First-principles data

ZrCuSi (space group Pnma) / r2SCAN / mean interband ε2 from 800 to 2500 nm 27
MgRuB (space group Fddd) / r2SCAN / mean interband ε2 from 800 to 2500 nm 25
YAl3 (space group P63/mmc) / r2SCAN / mean interband ε2 from 800 to 2500 nm 41
Nb8C2N (space group C2/m) / r2SCAN / mean interband ε2 from 800 to 2500 nm 43